When orthorhombic HfZr2TiO8 [C222] ((001)-plane biaxial strain: +3%) is calculated with GGA-PBEsol, the calculated band gap E_g is 3.01 eV. We ran PW91 on a two-dimensional crystal of NaSbSeTe (uniaxially strained by -2.4% along a shortest lattice vector) and found that its calculated band gap E_g is 0.16 eV. When hexagonal CrNbN2 [P-6m2] (magnetic ordering: ferromagnetic) is calculated with GGA-PBE, the calculated band gap E_g is 0.00 eV. When Mn3Ag2Zn5 [P4/mmm] is calculated with rSCAN, the calculated band gap E_g is 0.00 eV.